[rev-vdW-DF2] dissociation of adsorbed AlH(CH₃)F into adsorbed Al(CH₃)F and H on the Al/Rh-terminated RhAl(110) surface: breaking Al-H bond distance at the TS = 2.68 Å, magnitude of the TS imaginary frequency with the slab atoms held fixed = 278 cm⁻¹, net Bader charge on the adsorbate in the activated complex = 0.12 e, ZPE correction to the forward barrier = -0.05 eV